First-principles data

crystal, symmetry, method, "near-Fermi-level density of states (DOS, window half-width ≈ 0.2 eV) [states/eV per atom]"
trigonal TaSiGe2, P3m1, DFT (PBE), 0.765